Simulation summary

CF2 adsorbed on chlorinated monoclinic HfO2(-111), with 2.3 terminal Cl and 6.9 bridging Cl per nm², coverage 0.76 per nm², intact by ωB97M-V//r2SCAN+rVV10 (remark: not checked against measurements; at best metastable, as a reacted form is lower in r2SCAN+rVV10) -> adsorption energy E_ads (negative = exothermic) -0.18 eV
HCHO adsorbate on the (101) surface of α-cristobalite SiO2 with a single silanol coverage of 4.9 per nm², non-dissociative adsorption, θ = 0.61 nm⁻² by HSE06-D3//r2SCAN+rVV10 (remark: the same calculation in r2SCAN+rVV10 missed its lab check; at best metastable, as a reacted form is lower in r2SCAN+rVV10) -> adsorption energy E_ads (negative = exothermic) -0.57 eV
MeOH adsorbed on bare Si(100), with buckled dimers (p(2×2)), non-dissociative adsorption, θ = 0.85 nm⁻² by rev-vdW-DF2//r2SCAN+rVV10 (remark: the same calculation in r2SCAN+rVV10 missed its lab check) -> adsorption energy E_ads (negative = exothermic) -1.04 eV
N2O/α-Al2O3(0001) (clean surface), non-dissociative adsorption, θ = 0.73 nm⁻² by r2SCAN+rVV10 -> adsorption energy E_ads (negative = exothermic) -0.70 eV
SiH4 on GaN(0001) where there are three F to every four outermost Ga atoms, non-dissociative adsorption, θ = 0.95 nm⁻² by HSE06-D3//r2SCAN+rVV10 (remark: not checked against measurements; the slab has an unscreened polarization field; at best metastable, as a reacted form is lower in r2SCAN+rVV10; a bond of the surface opens) -> adsorption energy E_ads (negative = exothermic) -0.80 eV
acetone adsorbed on Ru(0001), with a full layer of H in fcc hollows, non-dissociative adsorption, θ = 0.99 nm⁻² by vdW-DF2 (remark: not checked against measurements; at best metastable, as a reacted form is lower in r2SCAN+rVV10) -> adsorption energy E_ads (negative = exothermic) -0.34 eV
MeOH adsorbed on bare Ge(100), with buckled dimers (p(2×2)), non-dissociative adsorption, θ = 0.78 nm⁻² by HSE06-D3//r2SCAN+rVV10 (remark: the same calculation in r2SCAN+rVV10 missed its lab check) -> adsorption energy E_ads (negative = exothermic) -0.82 eV
H2O adsorption complex on an isolated two-dimensional WSe2 single layer, non-dissociative adsorption, θ = 0.66 nm⁻² by RPBE-D3//r2SCAN+rVV10 (remark: not checked against measurements) -> adsorption energy E_ads (negative = exothermic) -0.15 eV
BH3 adsorption complex on clean Cu(111), non-dissociative adsorption, θ = 1.14 nm⁻² by vdW-DF2 (remark: the same calculation in r2SCAN+rVV10 missed its lab check; counts from the monomer, though the vapour can be largely dimers) -> adsorption energy E_ads (negative = exothermic) -0.58 eV
HfCl4 adsorbed on β-Si3N4(0001) with 6.0 NH2 and 6.0 NH per nm², coverage 0.67 per nm², intact by ωB97M-V//r2SCAN+rVV10 (remark: not checked against measurements) -> adsorption energy E_ads (negative = exothermic) -1.43 eV
BuNH2 adsorbed on TiN(111), with a full layer of O in the places of the next N, and H on one O in three, non-dissociative adsorption, θ = 1.08 nm⁻² by vdW-DF2 (remark: not checked against measurements; an idealized termination; at best metastable, as a reacted form is lower in r2SCAN+rVV10) -> adsorption energy E_ads (negative = exothermic) -0.94 eV
surface-bound Al(C2H5)I2 on aluminum-terminated Al3Ta(110) by rev-vdW-DF2 (remark: this method missed its lab check) -> E_ads (negative if bound) -2.26 eV, formation energy w.r.t. Al(s) + CH4(g) + HI(g) + H2(g) -2.79 eV